Computed values

| Crystal | Space group | Method | Remark | Magnetization M [μ_B/atom] |
|---|---|---|---|---|
| Ce1 Cu1 Ni1 | Pnma, #62 | DFT (r2SCAN) | - | 0.19 |
| Ba1 O7 Sr1 Ta2 | Immm, #71 | DFT (r2SCAN) | - | 0.00 |
| Mn3 O4 Zn1 | P2_1, #4 | DFT (r2SCAN) | - | 0.00 |
| Rb2KAu7 | P3m1 | DFT (r2SCAN) | - | 0.00 |
| Ga1 Hg1 La1 | P6_3/mmc, #194 | DFT (PBEsol) | - | 0.00 |
| β-RuP4 | P-1 | DFT (PBE) | - | 0.00 |
| O4 Pb1 Sr2 | Pbam, #55 | DFT (PBE) | - | 0.00 |
| Co1 La2 O6 Sc1 | P2_1/c, #14 | DFT (PBE) | - | 0.00 |
| PtSi2As2 | P21/c | r²SCAN+rVV10 | - | 0.00 |
| F6 Mn3 O2 | C2/m, #12 | r²SCAN+U | - | 0.00 |
| Co3 F12 Rb2 | P-1, #2 | r²SCAN+U | the magnetic order is undecided | 0.00 |
| half-Heusler MgPtSb | F-43m | DFT (r2SCAN) | - | 0.00 |